Computed values

Si–O bond cleavage in SiF3-OSi(OH)3 (a cluster model of SiO2) by F⁻ in aqueous solution, 6 added explicit waters, c(etchant) = 1 mol/L, along the associative path by B3LYP-D4/C-PCM (remark: this method missed its lab check) => Gibbs energy rise at 25 °C (between the two points that set ωB97M-V's barrier) 30.4 kJ/mol
Si-Si bond cleavage in Si(SiH3)(OH)2-SiH3 (a cluster model of silicon) by HF2⁻ in aqueous solution, 6 added explicit waters, c(etchant) = 1 mol/L, along the associative path by B3LYP-D4/C-PCM (remark: this method missed its lab check) => Gibbs energy rise at 25 °C (between the two points that set ωB97M-V's barrier) 66.1 kJ/mol